{"formula": "tetragonal potassium acid fluoride", "case": "uniaxial [110] strain of +1.5%, laterally clamped", "xc": "LDA", "strain-induced change in total energy [meV/atom]": 0.659, "axial stress under uniaxial loading (tensile positive) [GPa]": 1.122}
{"formula": "orthorhombic GeSi₂O₆", "sg": "C222, No. 21", "case": "uniaxial [001] strain of -0.8%", "xc": "vdW-DF-cx", "strain-induced change in total energy [meV/atom]": 0.177, "axial stress under uniaxial loading (tensile positive) [GPa]": -0.476}
{"formula": "monoclinic Ru₂SnSeS₂", "sg": "Pc, No. 7", "case": "(010) plane strained biaxially by +1%", "xc": "SevenNet-0+D3(BJ) (machine-learned potential)", "strain-induced change in total energy [meV/atom]": 1.162, "average of the two in-plane principal stresses (tension taken as positive) [GPa]": 1.065}
{"formula": "molybdenum(IV) selenide", "case": "freestanding sheet, +1% uniaxial strain along the shortest lattice vector, other dimensions fixed", "xc": "PET-MAD-S 1.6 (machine-learned potential)", "strain-induced change in total energy [meV/atom]": 0.957, "uniaxial stress (tension positive) [N/m]": 0.966}
{"formula": "orthorhombic Ru₁₁Rh", "sg": "Amm2, No. 38", "case": "(010) plane strained biaxially by +1.2%", "xc": "r2SCAN", "remark": "doubtful", "strain-induced change in total energy [meV/atom]": 8.535}
{"formula": "wurtzite aluminum monophosphide", "sg": "P6₃mc, No. 186", "case": "(0001) plane strained biaxially by -1%", "xc": "revPBE+D3(BJ)", "strain-induced change in total energy [meV/atom]": 2.552, "average of the two in-plane principal stresses (tension taken as positive) [GPa]": -2.038}
{"formula": "cubic Li₂CuSb", "sg": "F-43m, No. 216", "case": "(001) plane strained biaxially by +2%", "xc": "r2SCAN", "strain-induced change in total energy [meV/atom]": 2.794, "average of the two in-plane principal stresses (tension taken as positive) [GPa]": 1.463}
{"formula": "InGa3O6", "sg": "R3", "case": "+2.4% uniaxial strain along [0001]", "xc": "PET-OMAD-S (machine-learned potential)", "strain-induced change in total energy [meV/atom]": 4.277, "axial stress under uniaxial loading (tensile positive) [GPa]": 5.237}